Calculated properties

Crystal	Symmetry	Theory	ρλ figure of merit along the worst transport axis [×10⁻¹⁶ Ω m²]
Sc2Ga3Si2	C2/m	DFT-r2SCAN	20.0
NiZnGa	Amm2	DFT-r2SCAN	13.3
RhPtAl	I4mm	DFT-r2SCAN	11.7
Mg5ZnGa	P4/mmm	DFT-r2SCAN	11.0